DFT results

compound; symmetry; system; functional; remark; result
gaseous HfCl2(NH2)⁻; -; singlet, anion of: amidodichlorohafnium; ωB97X-D3(BJ); -; "Hf-Cl distance (center to ligand) 2.410 Å; Hf-N distance 2.043 Å; Cl-Hf-Cl angle 125 degrees; Cl-Hf-N angle 118 degrees"
solid Mg(C8H21N2Si)2 (C8H21N2Si has SMILES CN(C)CCC[N-][Si](C)(C)C); -; crystalline molecular solid, P-1 symmetry, primitive-cell Z = 4; rev-vdW-DF2; -; density 1.057 g/cm³
4H-SiC; P63mc; B on C's site, 4H polytype, charge +1, spin 1, on the quasi-cubic site of C, about Cs symmetry, nucleus: Si with 4 C at 1.88 to 1.90 Å, 3.21 Å from the atom with the most spin; r²SCAN on HSE06 geometries; the ground state is unsure; net spin on the atom (in its Voronoi cell) 0.008 electrons
InP; F-43m; 30° Shockley partial, Burgers vector 1/6⟨112⟩, line along ⟨110⟩, glide plane (111), core structure: glide set, unreconstructed, dipole array with cores 20 Å apart; r2SCAN; "not checked against measurements; the cell has little or no gap, so it may not be converged"; "smallest bond angle (at the P core) 75 degrees; largest bond angle (at the P core) 145 degrees"
amorphous InGaZnO4 cooled from the melt at 3 K/ps; -; "O atom (bonded to 1 In and 2 Ga; 3.29 Å from the defect) at an O vacancy (charge +2; the missing O was bonded to 1 In, 1 Ga and 2 Zn; nearest metals Zn at 1.8 Å, Zn at 1.8 Å, Ga at 2.7 Å, In at 3.0 Å and Zn at 3.0 Å)"; r2SCAN; "such values missed their lab check; a learned potential made the glass; includes a lasting rearrangement of the glass"; "quadrupole coupling C_Q of ¹⁷O 3.63 MHz; field-gradient asymmetry η 0.83"
wurtzite GaN with In on 33.3% of the cation sites; -; stress-free, one quasi-random Ga32In16N48 cell; HSE06; not checked against measurements; electromechanical coupling kt² 2.5 %
clean Cu(100); -; ordered monolayer of the phosphonic acid C11H25O3P (R-PO(OH)2 → RPO3H* + ½ H2, R = undecyl); optB88-vdW on rev-vdW-DF2 geometries; "this kind of calculation missed its lab check; at one density or more, a proton has passed between the heads, so the equation gives their average form"; packing density with the lowest energy per molecule (out of 3.94, 4.51 and 5.26) 4.51 molecules/nm²
disordered RuO2/Ru(0001) with 3.8 OH nm⁻², a stand-in for ruthenium's native oxide; -; "reaction O-H* + Ru(tmm)(CO)3 → O-Ru(CO)3(tmm·H)* (Ru(tmm)(CO)3 = tricarbonyl(trimethylenemethane)ruthenium) at a full inhibitor layer of (dimethylamino)trimethylsilane (bound by SiMe3(NMe2) + H* → SiC3H9* + C2H7N; 2.5 per nm²), supercell area 1.57 nm², p_gas = 10 Pa"; transition-state theory on rev-vdW-DF2//r²SCAN+rVV10; "not checked against measurements; a surface atom is drawn up, over an unknown barrier; from a constrained structure, not a true saddle; its electronic state is in doubt; one patch of a glass that a learned potential made; the product can fall back, so it assumes a further step that takes 1 s; the true top may be higher; with estimated vibrations"; "log10 of the net rate per site in s⁻¹, ignoring competing reactions (150 °C) -26.8; log10 of the net rate per site in s⁻¹, ignoring competing reactions (250 °C) -24.4; log10 of the net rate per site in s⁻¹, ignoring competing reactions (350 °C) -22.8"
bare Ir(111); -; reaction MoF6 → MoF5* + F* (dissociative adsorption), 1.02 nm² cell; r²SCAN+rVV10; other bonds change too; "zero-point correction to the activation barrier (from the adsorbed state) 0.01 eV; zero-point correction to the transition-state energy (relative to the separated reactants) -0.01 eV; zero-point correction to the reaction energy (from the separated reactants to the product) -0.01 eV"
amorphous indium zinc oxide with an atomic In:Zn ratio of 2:1; -; In atom (bonded to 6 O at 2.14 to 2.47 Å), non-defective cell, melt-quench realization 2; HSE06 on r²SCAN geometries; "such values missed their lab check, which had only other elements; a learned potential made the glass"; quadrupole coupling C_Q of ¹¹⁵In 195 MHz
amorphous In-Ga oxide (In:Ga = 3:1); -; O atom (neighbours Ga at 1.82 Å (which has 4 O), In at 2.06 Å (5 O), In at 2.22 Å (6 O)), defect-free, quenched sample 4, 1 eV broadening, energy scale calibrated to ZnO's measured peak; r²SCAN with a full core hole; "such values missed their lab check; a learned potential made the glass"; peak energy of the O K-edge absorption (5th of 5 peaks) 544.8 eV
α-cristobalite SiO2(101) with 4.9 single silanols per nm²; -; etch step (*O)3Si(CF3) + HF(g) → (*O)2SiF(CF3) + *OH (HF breaking the Si-O back bond), 1.63 nm² cell; r²SCAN+rVV10; charges from the smooth valence density; "Bader charge of the reacting O atom at the transition state -1.56 e; Bader charge of the reacting Si atom at the transition state 3.15 e; Bader charge of the reacting F atom at the transition state -0.80 e; Bader charge of the reacting H atom at the transition state 0.69 e"